First-principles data

Within rev-vdW-DF2, an atomically thin sheet of Sn2MoS6 (R-3) (1 ML) is found to have an average nearest-neighbor distance ⟨d_NN⟩ of 2.466 Å, a height difference Δz between the highest and lowest atoms of 2.825 Å and an a of 6.362 Å.

the In5NP3As(010) surface (Imm2) (slab thickness = 8.2 Å) was studied in DFT (r2SCAN), where its average nearest-neighbor distance ⟨d_NN⟩ equals 2.423 Å, its film thickness t from the outermost nuclear positions equals 7.693 Å and its shortest interatomic distance equals 2.135 Å.

Within DFT (PBE), the CuPt-ordered In0.5Ga0.5Sb(11-20) surface (slab thickness = 6.8 Å) is found to have an average nearest-neighbor distance ⟨d_NN⟩ of 2.734 Å, a film thickness t from the outermost nuclear positions of 5.239 Å and a shortest interatomic distance of 2.672 Å.

Within r2SCAN+D3(BJ), an atomically thin sheet of TaS2 (R-3m) (2-layer slab) is found to have an average nearest-neighbor distance ⟨d_NN⟩ of 2.466 Å, a height difference Δz between the highest and lowest atoms of 9.109 Å and a mean interlayer distance of 6.074 Å.

A sheet of WTe2 (Pmn21) (1 layer) was studied in PBE+D3(BJ), where its average nearest-neighbor distance ⟨d_NN⟩ equals 2.743 Å, its height difference Δz between the highest and lowest atoms equals 4.187 Å, its a equals 3.443 Å and its cell length b equals 6.256 Å.

the alpha-Ca(110) surface (slab thickness = 9.6 Å) was studied in DFT (PBEsol), where its average nearest-neighbor distance ⟨d_NN⟩ equals 3.808 Å, its film thickness t from the outermost nuclear positions equals 7.605 Å and its shortest interatomic distance equals 3.803 Å.

the rock-salt ScN(001) surface (Fm-3m) (slab thickness = 9.0 Å) was studied in DFT (PBEsol), where its average nearest-neighbor distance ⟨d_NN⟩ equals 2.171 Å, its film thickness t from the outermost nuclear positions equals 6.596 Å and its shortest interatomic distance equals 2.160 Å.

A (110) film of ZnO (about 9 Å thick, with Ni for the outermost Zn) was studied in DFT (PBEsol), where its average nearest-neighbor distance ⟨d_NN⟩ equals 2.014 Å, its height difference Δz between the highest and lowest atoms equals 7.392 Å and its nearest-neighbour separation between a substitutional atom and the host film equals 1.977 Å.

the delta-WN(11-20) surface (slab thickness = 4.3 Å) was studied in DFT (PBEsol), where its average nearest-neighbor distance ⟨d_NN⟩ equals 2.095 Å, its film thickness t from the outermost nuclear positions equals 2.685 Å and its shortest interatomic distance equals 2.071 Å.

the Al3NPSb(010) surface (Cm) (slab thickness = 5.4 Å) was studied in DFT (r2SCAN), where its average nearest-neighbor distance ⟨d_NN⟩ equals 2.078 Å, its film thickness t from the outermost nuclear positions equals 4.785 Å and its shortest interatomic distance equals 1.804 Å.

Within DFT (PBE), the RuTaN(100) surface (P4/nmm) (slab thickness = 6.0 Å) is found to have an average nearest-neighbor distance ⟨d_NN⟩ of 2.113 Å, a film thickness t from the outermost nuclear positions of 4.687 Å and a shortest interatomic distance of 2.020 Å.

Within DFT (PBEsol), a film, in (110) orientation, of IrRuSi2 (approx. thickness 15 Å, Co instead of the outermost Ru) is found to have an average nearest-neighbor distance ⟨d_NN⟩ of 2.439 Å, a height difference Δz between the highest and lowest atoms of 12.68 Å and a nearest-neighbour separation between a substitutional atom and the host film of 2.252 Å.

the CdPbTe2(11-20) surface (R-3m) (slab thickness = 9.0 Å) was studied in DFT (PBE), where its average nearest-neighbor distance ⟨d_NN⟩ equals 2.875 Å, its film thickness t from the outermost nuclear positions equals 7.691 Å and its shortest interatomic distance equals 2.793 Å.

the Ge2N2O(110) surface (Cmc21) (slab thickness = 9.8 Å) was studied in DFT (PBEsol), where its average nearest-neighbor distance ⟨d_NN⟩ equals 1.792 Å, its film thickness t from the outermost nuclear positions equals 8.286 Å and its shortest interatomic distance equals 1.746 Å.

Within DFT (PBE), the 6H-ZnS(10-10) surface (slab thickness = 11.1 Å) is found to have an average nearest-neighbor distance ⟨d_NN⟩ of 2.268 Å, a film thickness t from the outermost nuclear positions of 10.52 Å and a shortest interatomic distance of 2.106 Å.

the MoNiP2(10-10) surface (P63/mmc) (slab thickness = 11.6 Å) was studied in DFT (PBE), where its average nearest-neighbor distance ⟨d_NN⟩ equals 2.319 Å, its film thickness t from the outermost nuclear positions equals 10.72 Å and its shortest interatomic distance equals 2.233 Å.

Within DFT (PBE), the IrMn3(10-10) surface (P63/mmc) (slab thickness = 13.4 Å) (remark: doubtful) is found to have an average nearest-neighbor distance ⟨d_NN⟩ of 2.422 Å, a film thickness t from the outermost nuclear positions of 11.81 Å and a shortest interatomic distance of 2.343 Å.

the ordered Hf0.5Ti0.5O2(001) surface (P2/c) (slab thickness = 5.1 Å) was studied in DFT (PBE), where its average nearest-neighbor distance ⟨d_NN⟩ equals 1.923 Å, its film thickness t from the outermost nuclear positions equals 3.585 Å and its shortest interatomic distance equals 1.814 Å.

the wurtzite CdO(11-20) surface (slab thickness = 7.3 Å) was studied in DFT (PBEsol), where its average nearest-neighbor distance ⟨d_NN⟩ equals 2.133 Å, its film thickness t from the outermost nuclear positions equals 5.549 Å and its shortest interatomic distance equals 2.103 Å.

the ScBaGeSi(010) surface (Amm2) (slab thickness = 4.3 Å) was studied in DFT (PBE), where its average nearest-neighbor distance ⟨d_NN⟩ equals 2.752 Å, its film thickness t from the outermost nuclear positions equals 5.057 Å and its shortest interatomic distance equals 2.491 Å.

Within DFT (PBE), the Ag8YCs(010) surface (C2/m) (slab thickness = 9.4 Å) is found to have an average nearest-neighbor distance ⟨d_NN⟩ of 2.904 Å, a film thickness t from the outermost nuclear positions of 7.739 Å and a shortest interatomic distance of 2.755 Å.

Within DFT (PBEsol), the ordered Sc0.5In0.5N(010) surface (C2/m) (slab thickness = 4.8 Å) is found to have an average nearest-neighbor distance ⟨d_NN⟩ of 2.180 Å, a film thickness t from the outermost nuclear positions of 3.329 Å and a shortest interatomic distance of 2.037 Å.

Within DFT (PBEsol), the V3Ta2CN4(110) surface (I4/mmm) (slab thickness = 4.2 Å) is found to have an average nearest-neighbor distance ⟨d_NN⟩ of 2.045 Å, a film thickness t from the outermost nuclear positions of 2.357 Å and a shortest interatomic distance of 1.993 Å.

The (111) surface of CaF2 (Fm-3m) (18.8 Å film) was studied in DFT (r2SCAN), where its average nearest-neighbor distance ⟨d_NN⟩ equals 2.348 Å, its film thickness t from the outermost nuclear positions equals 17.28 Å and its shortest interatomic distance equals 2.338 Å.

Within DFT (PBE), the KRbBrI(110) surface (P4/mmm) (slab thickness = 14.1 Å) is found to have an average nearest-neighbor distance ⟨d_NN⟩ of 3.499 Å, a film thickness t from the outermost nuclear positions of 10.86 Å and a shortest interatomic distance of 3.439 Å.

A sheet of WMoTe4 (Cm) (4 layers) was studied in r2SCAN+rVV10, where its average nearest-neighbor distance ⟨d_NN⟩ equals 2.721 Å, its height difference Δz between the highest and lowest atoms equals 24.99 Å and its mean interlayer distance equals 7.133 Å.

the Ni2Al3(10-11) surface (R-3m) (slab thickness = 9.5 Å) was studied in DFT (PBEsol), where its average nearest-neighbor distance ⟨d_NN⟩ equals 2.386 Å, its film thickness t from the outermost nuclear positions equals 8.296 Å and its shortest interatomic distance equals 2.314 Å.

Within r2SCAN+D3(BJ), an atomically thin sheet of La2GeBr2 (R-3m) (2-layer slab) is found to have an average nearest-neighbor distance ⟨d_NN⟩ of 3.076 Å, a height difference Δz between the highest and lowest atoms of 16.94 Å and a mean interlayer distance of 9.979 Å.

Within DFT (PBEsol), the WC-type NbN(11-20) surface (P-6m2) (slab thickness = 8.8 Å) is found to have an average nearest-neighbor distance ⟨d_NN⟩ of 2.142 Å, a film thickness t from the outermost nuclear positions of 7.153 Å and a shortest interatomic distance of 2.043 Å.

Within DFT (PBE), the AlInSc2N4(010) surface (C2/m) (slab thickness = 4.8 Å) is found to have an average nearest-neighbor distance ⟨d_NN⟩ of 2.033 Å, a film thickness t from the outermost nuclear positions of 3.195 Å and a shortest interatomic distance of 1.875 Å.

Within DFT (PBEsol), the CoIn(110) surface (Pm-3m) (slab thickness = 8.7 Å) is found to have an average nearest-neighbor distance ⟨d_NN⟩ of 2.619 Å, a film thickness t from the outermost nuclear positions of 6.899 Å and a shortest interatomic distance of 2.567 Å.

Within DFT (PBE), the (110) surface of CsRbFCl (P4mm) (12.6 Å film) is found to have an average nearest-neighbor distance ⟨d_NN⟩ of 2.861 Å, a film thickness t from the outermost nuclear positions of 9.875 Å and a shortest interatomic distance of 2.634 Å.